Be1 Cu2 Si1 Te4 in I-42m, no. 121; HSE06; computed band gap: 0.8 eV
O5 V2 in C2/m, no. 12; DD-r2SCANH; computed band gap: 4.2 eV [experimental value: O5 V2 (Pmmn): band gap 2.2 eV (indirect)]
Ba1 Ga2 Ni2 in Cmcm, no. 63; r2SCAN; computed band gap: 0.0 eV
Ni1 Pd2 S6 in P21/c, no. 14; r2SCAN+rVV10; computed band gap: 0.5 eV